Simulation summary

GAM run on YScCTe (11-20) (#186), 5.5 Å thick film finished: ionization potential (IP) = 4.06 eV
r2SCAN+SOC run on InAl2P2Sb (11-20) (#156), 8.1 Å thick film finished: ionization potential (IP) = 5.09 eV
GGA-PBEsol run on In5GaSb6 (100) (#5), 20.5 Å thick film finished: ionization potential (IP) = 4.49 eV
HSE12 run on Y2CN2O2 (11-20) (#164), 5.5 Å thick film finished: ionization potential (IP) = 5.29 eV
BEEF-vdW run on ordered GeSe0.25Te0.75 (110) (#13), 10.4 Å thick film (remark: doubtful: the cells may differ in a second way, such as a distortion that only some of them made, so their differences needn't come from the stated change) finished: ionization potential (IP) = 4.73 eV
DFT-LDA run on PbCO2Cl (110) (#12), 16.6 Å thick film finished: ionization potential (IP) = 6.79 eV
HSE run on Rb2CuTaSe4 (010) (#70), 13.8 Å thick film finished: ionization potential (IP) = 4.99 eV
GGA-PBEsol run on SnGe2 (110) (#63), 8.2 Å layer with hydrogen surface passivation finished: ionization potential (IP) = 4.62 eV
HSE run on Ir2O2F3 (001) (#15), 5.4 Å thick film finished: ionization potential (IP) = 7.02 eV
HSE run on Fr2KYBr6 (110) (#225), 8.2 Å thick film finished: ionization potential (IP) = 6.98 eV
rVV10 run on CoCl3 (#162), 2D slab, number of layers: 3 finished: ionization potential (IP) = 6.70 eV
r²SCAN run on V3PO7 (11-20) (#160), 12.0 Å thick film finished: ionization potential (IP) = 4.51 eV